MgInAlO4 (space group P4122) / HSE / calculated band gap E<sub>g</sub>: 4.55 eV